| crystal | symmetry | system | method | e-ph resistivity at room temperature (I ∥ ab) [micro-ohm cm] | e-ph resistivity at room temperature (I ∥ c) [micro-ohm cm] | electron-phonon mass enhancement parameter λ | electron mean free path λ (300 K) [nm] |
|---|---|---|---|---|---|---|---|
| tetragonal YLaH4 | P4/mmm | 1:1 superlattice | PBEsol | 17.64 | 17.75 | 0.238 | 10.44 |